According to r2SCAN+rVV10, KPrSiS4 in P21 has an electron density-of-states effective mass of 2.0 m₀, an effective density of states in the conduction band at 300 K of 6.8e+19 cm⁻³, an energy difference between the first and second conduction bands of 0.53 eV, a hole mass of 1.1 m₀, an effective hole mass for density of states calculations of 4.7 m₀ and an effective density of states for holes at T = 300 K of 2.5e+20 cm⁻³. According to r2SCAN+rVV10, C17H13AgClN3S in P-1 has an average QTAIM charge of Ag of 0.47 e, an average QTAIM charge of C of 0.17 e, an average QTAIM charge of N of -1.32 e, an average QTAIM charge of H of 0.08 e, an average QTAIM charge of S of 0.27 e and an average QTAIM charge of Cl of -0.66 e.